{"formula": "trigonal ordered Zr0.75Ti0.25As", "sg": "P3m1, #156", "xc": "optB88-vdW", "theoretical Eg [eV]": 0.0}
{"formula": "tetragonal Ta4Ir5P5", "sg": "I-4, #82", "case": "under 4 GPa", "xc": "hybrid DFT (HSE06)", "theoretical Eg [eV]": 1.7}
{"formula": "La4PdAg3", "sg": "Pmm2", "xc": "HISS+SOC", "theoretical Eg [eV]": 0.0}
{"formula": "Sn2Cd2S3Se", "sg": "Pmm2", "xc": "hybrid DFT (HSE06)", "theoretical Eg [eV]": 1.0}
{"formula": "tetragonal PtLi8", "sg": "I4/mmm, #139", "xc": "WC", "theoretical Eg [eV]": 0.0}
{"formula": "rhombohedral Ru2Sb3", "sg": "R-3c, #167", "xc": "HSE12", "theoretical Eg [eV]": 0.0}
{"formula": "Zr5Ni4Al", "sg": "P4/m", "case": "+1.6% uniaxial strain along [110]", "xc": "DFT (r2SCAN)", "theoretical Eg [eV]": 0.0}
{"formula": "orthorhombic Co5Ga6", "sg": "Immm, #71", "xc": "DFT-PBEsol", "theoretical Eg [eV]": 0.0}
{"formula": "cubic SrMnAl3", "sg": "Pm-3m, #221", "xc": "PBEsol+DMFT", "theoretical Eg [eV]": 0.0}
{"formula": "tetragonal Hg2Zn5Te7", "sg": "I-4m2, #119", "xc": "hybrid DFT (HSE06)", "theoretical Eg [eV]": 1.2}
{"formula": "PbHfS3", "sg": "R3c", "xc": "sX-LDA", "theoretical Eg [eV]": 1.4}
{"formula": "orthorhombic Ti2NbSb", "sg": "Ama2, #40", "case": "-1.5% isotropic strain within the (001) plane", "xc": "hybrid DFT (HSE06)", "theoretical Eg [eV]": 0.0}
{"formula": "trigonal NaMgSbCl6", "sg": "P312, #149", "xc": "hybrid DFT (HSE06)", "theoretical Eg [eV]": 4.2}
{"formula": "triclinic C7H9NO2S", "sg": "P1, #1", "case": "+1.5% isotropic strain within the (100) plane", "xc": "HSE06+D3(BJ)", "theoretical Eg [eV]": 5.1}
{"formula": "trigonal TaSn4S6Se4", "sg": "P3m1, #156", "xc": "HSE06+D3(BJ)", "theoretical Eg [eV]": 0.0}
{"formula": "rhombohedral Ba4BiO6", "sg": "R-3c, #167", "case": "-2.4% isotropic strain within the (10-10) plane", "xc": "hybrid DFT (HSE06)", "theoretical Eg [eV]": 0.0}
{"formula": "tetragonal BaCu2O2", "sg": "I4_1/amd, #141", "xc": "DFT-PBEsol", "theoretical Eg [eV]": 1.3}
{"formula": "C4H3As3", "sg": "Pc", "xc": "r2SCAN+D3(BJ)", "theoretical Eg [eV]": 2.0}
{"formula": "Ge6SnTe8", "sg": "R-3", "xc": "r2SCAN+rVV10", "remark": "doubtful: the gap is so narrow that the bands may be crossed or inverted", "theoretical Eg [eV]": 0.0}
{"formula": "monoclinic HgPbZnCdS4", "sg": "Cm, #8", "xc": "DD-RSH-CAM", "theoretical Eg [eV]": 2.3}
{"formula": "monoclinic Sn2PtSe6", "sg": "C2/m, #12", "xc": "DFT (LDA)", "theoretical Eg [eV]": 0.4}
{"formula": "monoclinic C4Br2F6Te", "sg": "C2/c, #15", "case": "under 4.5 GPa", "xc": "rVV10", "theoretical Eg [eV]": 1.9}
{"formula": "SrCaS2O8", "sg": "R-3", "xc": "HSE12", "theoretical Eg [eV]": 8.6}
{"formula": "rhombohedral Ag3ZrF7", "sg": "R3m, #160", "xc": "BEEF-vdW", "theoretical Eg [eV]": 1.7}
{"formula": "rhombohedral tin carbide", "sg": "R3m, #160", "xc": "hybrid DFT (HSE06)", "theoretical Eg [eV]": 1.6}
{"formula": "wurtzite InSb", "sg": "P63mc", "case": "-2.4% uniaxial strain along [0001]", "xc": "hybrid DFT (HSE06)", "theoretical Eg [eV]": 0.4, "measured": "unstrained InSb (zincblende, F-43m): band gap 0.18 eV (298 K)"}
{"formula": "rhombohedral Y8Te3", "sg": "R-3m, #166", "case": "under 8 GPa", "xc": "optB88-vdW", "theoretical Eg [eV]": 0.0}
{"formula": "hexagonal zinc telluride", "sg": "P6_422, #181", "case": "-1.2% isotropic strain within the (11-20) plane", "xc": "GW (G₀W₀@r2SCAN)", "theoretical Eg [eV]": 1.4, "measured": "unstrained ZnTe (cubic, F-43m): band gap 2.26 eV (300 K)"}
{"formula": "monoclinic Al5BNP3As2", "sg": "Pm, #6", "case": "+1% isotropic strain within the (100) plane", "xc": "CAM-B3LYP", "theoretical Eg [eV]": 3.6}
{"formula": "orthorhombic Li2HgBr4", "sg": "Ama2, #40", "xc": "PBEsol+D3(BJ)", "theoretical Eg [eV]": 1.7}
{"formula": "monoclinic HfV2Te4", "sg": "C2/m, #12", "xc": "DFT-PBEsol", "remark": "not the ground state", "theoretical Eg [eV]": 0.0}
{"formula": "trigonal Cd3Hg5S7Se", "sg": "P3m1, #156", "xc": "B3LYP", "theoretical Eg [eV]": 0.6}